First-principles data

diamond (C), interstitial boron atom (Bᵢ), in its lowest form at each charge | HSE06 | change in charged-state formation energy at EF = VBM, q = +1, hydrostatic ΔV/V = -1.5%: 482 meV | change in charged-state formation energy at EF = VBM, q = +1, hydrostatic ΔV/V = +1.5%: -471 meV | E_f(ε) − E_f(0) for charge state q = +1 with EF at the VBM, biaxial strain ε = -2% in the (001) plane, most favorable orientation: 810 meV | E_f(ε) − E_f(0) for charge state q = +1 with EF at the VBM, biaxial strain ε = +2% in the (001) plane, most favorable orientation: -1086 meV | E_form(ε = -1%) − E_form(ε = 0), uniaxial σ ∥ [110], q = +1, EF = EV, lowest-energy orientation: 162 meV | E_form(ε = +1%) − E_form(ε = 0), uniaxial σ ∥ [110], q = +1, EF = EV, lowest-energy orientation: -292 meV
the aqueous conversion of [Pb(HPO4)(H2O)3] (distorted pyramidal, with the ion at the apex, singlet, ligand bound by 1 phosphoryl O, protonated at phosphoryl O) to [Pb(HPO4)(H2O)2] (trigonal pyramidal, singlet, ligand bound by 1 phosphoryl O, protonated at phosphoryl O), balanced by liquid water; ligand, in any protonation state: phosphate | ωB97M-V/SMD//B3LYP-D4 with no outer waters (remark: not checked against measurements) | standard Gibbs energy difference (products − reactants) at 25 °C: -5.2 kJ/mol
amorphous InGaZnO₄ surface with an OH density of 6.9 nm⁻², etch step *Ga + *OH + HF(g) + HF(g) → *Ga-F + HF(g) + H2O(g) (HF turning OH into H2O, with a second HF as the proton's relay, with its F going to Ga), 1.16 nm² cell | HSE06-D3(BJ)//r2SCAN+rVV10 (remark: not checked against measurements; one patch of a glass that a learned potential made; the surface is metastable, as it has a lower form) | E_rxn, isolated reactants to isolated products: -0.34 eV | energy of reaction at the most favorable site found, from isolated reactants to desorbed products: -0.36 eV
zirconium-doped wurtzite AlN (6.25% of the cation sites) with 2.08% compensating cation vacancies, (0001) film at +3% biaxial strain, one quasi-random Al44Zr3N48 cell, single domain | r2SCAN+rVV10 (remark: not checked against measurements) | piezoelectric coefficient e33: 2.76 C/m² | piezoelectric coefficient e31: -0.47 C/m² | piezoelectric coefficient e15: -0.09 C/m² | effective thin-film piezoelectric coefficient e31,f: -1.77 C/m²
Ru (P63/mmc), step along [-12-10] (that of faces tilted towards (0001)) on the (10-11) surface, unreconstructed, terrace ending in a close pair of planes, one layer high, from the vicinal (20-23) surface with terraces 10.8 Å wide, lowest-energy edge termination in PBEsol, whose least coordinated atom is Ru with 7 neighbours, mean over the Ru atoms with 9 neighbours within 3.15 Å | PBEsol | outward relaxation perpendicular to the vicinal surface relative to the bulk-terminated position: -0.04 Å | mean signed deviation of bond lengths from their bulk values: -0.9 % | εd − EF (occupied states only): -2.75 eV
In-Ga-Zn oxide (amorphous, 2:1:1 metal atomic ratio), H atom (neighbours In at 1.78 Å (which has 4 O), Zn at 1.88 Å (4 O); nearest O at 2.52 and 2.63 Å) at an O vacancy holding one H (charge -1; as H on metal; the missing O was bonded to 3 In and 1 Zn; nearest metals In at 2.0 Å, In at 2.1 Å, Zn at 2.3 Å, In at 2.5 Å and Zn at 3.3 Å) | LAK on r2SCAN geometries (remark: such values missed their lab check, which had only other elements; a learned potential made the glass; it may ionize in a larger cell; metals trap two of the electrons, and in HSE06 such forms are almost never as stable as charge +1; includes a lasting rearrangement of the glass) | C_Q (e²qQ/h) of ²H: 0.055 MHz | quadrupolar asymmetry: 0.26
In-Ga-Zn oxide (amorphous, 5:1:6 metal atomic ratio), O atom (bonded to 2 In, 1 Ga and 1 Zn at 2.08 to 2.14 Å), defect-free, quenched sample 4 | HSE06 on r2SCAN geometries (remark: such values missed their lab check; a learned potential made the glass) | oxygen-17 quadrupolar coupling C_Q: -2.83 MHz
gaseous B(OH)2⁻, singlet, anion of: dihydroxoboron | ωB97X-D3(BJ) | zero-point vibrational energy: 0.841 eV | harmonic wavenumber of the lowest-frequency vibration: 475 cm^-1 | highest harmonic frequency ω_max: 3942 cm^-1
BuOH adsorbed on bare α-MoO3(010), coverage 0.77 per nm², intact | rev-vdW-DF2//r2SCAN+rVV10 | Ead (negative values indicate attraction to the surface): -0.39 eV
bare Cu(111) surface, ordered monolayer of the phosphonic acid C6H6F9O3P (R-PO(OH)2 → RPO3H* + ½ H2, R = 1H,1H,2H,2H-perfluorohexyl), 3.04 molecules per nm², 1 per cell | rev-vdW-DF2 (remark: this kind of calculation missed its lab check; such tilts were far too large) | tilt angle of the tails relative to the surface normal: 50 deg
free-standing (112) slab of tetragonal (P42/nmc) HfO₂ with 8 cation layers, indexed on a 3.6 × 3.6 × 5.2 Å cell, 1×2 cell, bare | r2SCAN+rVV10 (remark: not checked against measurements; it may have no barrier to the lower form; only metastable) | average bond length in cation layer 1 from the surface (averaged over both surfaces): 2.068 Å | average bond length in cation layer 2 from the surface (averaged over both surfaces): 2.097 Å | average bond length in cation layer 3 from the surface (averaged over both surfaces): 2.144 Å | average bond length in cation layer 4 from the surface (averaged over both surfaces): 2.128 Å
pair of neutral Si and Rh atoms in vacuum, lowest electronic state found, spin-unrestricted | scalar-relativistic r2SCAN | number of spin-up minus spin-down electrons with the atoms 1.8 Å apart: 1 | number of spin-up minus spin-down electrons with the atoms 2 Å apart: 1